Calculated properties

Calculations on the pre-reaction complex of the gas-phase ligand exchange WH(O)₂Cl + BH₃ → WH₂(O)₂ + BH₂Cl (in the singlet electronic state) with ωB97X-D3(BJ) yield a W-Cl internuclear distance for the bond broken in going from reactants to products of 2.27 Å, a Mayer bond order of the reaction's scissile W–Cl bond of 1.10, a B-H internuclear distance for the bond broken in going from reactants to products of 1.24 Å, a Mayer bond order of the reaction's scissile B–H bond of 0.76, a W–H separation for the bond created by the reaction of 2.14 Å and a Mayer bond index of the W-H bond that the reaction creates of 0.18.
Calculations on the initial complex formed between WCl₄F and HF in the gas phase before protolytic cleavage to WCl₃F₂ and HCl (spin-1/2 state) with ωB97X-D3(BJ) yield a W-Cl internuclear distance for the bond broken in going from reactants to products of 2.35 Å, a Mayer bond order of the reaction's scissile W–Cl bond of 0.94, a H-F internuclear distance for the bond broken in going from reactants to products of 0.95 Å, a Mayer bond order of the reaction's scissile H–F bond of 0.89, a W–F separation for the bond created by the reaction of 2.39 Å and a Mayer bond index of the W-F bond that the reaction creates of 0.21.
With ωB97X-D3(BJ), we obtain for the gas-phase protolysis W(NH2)3Cl2 + NH3 → W(NH2)4Cl + HCl a reacting W-Cl bond length in reactant 1 of 2.38 Å, a Mayer bond order of the reacting W-Cl bond in the first reactant of 0.89, a Hirshfeld charge q_W in reactant 1 of 0.60 e, a second reactant's reacting H–N bond length of 1.01 Å and a second-reactant Mayer bond order for the H–N bond that undergoes reaction of 1.00.
With ωB97X-D3(BJ), we obtain for the saddle point of the gas-phase WCl₆ + CH₃C(O)OH → W(CH₃C(O)O)Cl₅ + HCl protolysis step (singlet reaction channel) a r(W–Cl) for the bond being broken of 2.92 Å, a W-Cl Mayer bond order (breaking bond) of 0.42, a r(H–O) for the bond being broken of 1.45 Å, a H-O Mayer bond order (breaking bond) of 0.22, a length of the developing tungsten–oxygen bond of 1.95 Å and a Mayer bond order (MBO) of the W–O bond being formed of 0.85.
Calculations on the reactant complex (RC) for the insertion reaction WO₂Cl₂ + GeH₂ → WO₂(GeH₂Cl)Cl in the gas phase (in the singlet electronic state) with ωB97X-D3(BJ) yield a W-Cl internuclear distance for the bond broken in going from reactants to products of 2.30 Å, a Mayer bond order of the reaction's scissile W–Cl bond of 1.07, a W–Ge separation for the bond created by the reaction of 2.91 Å, a Mayer bond index of the W-Ge bond that the reaction creates of 0.27, a Ge–Cl separation for the bond created by the reaction of 4.18 Å and a Mayer bond index of the Ge-Cl bond that the reaction creates of 0.00.